Computed values

| Formula | Space group | Case | Functional | VBM depth below vacuum [eV] |
|---|---|---|---|---|
| ScSH | P-6m2 | (11-20) surface, 8.7 Å film | HSE03 | 5.60 |
| Ca2AuBi | Fm-3m | (110) surface, 10.6 Å film | HSE12 | 3.38 |
| In6HgTe4 | P-1 | (110) surface, 4.0 Å film | MS-PBEl | 4.64 |
| HgZn₄Te₅ | Imm2 | (100) slab, 6.5 Å slab | hybrid DFT (HSE06) | 5.67 |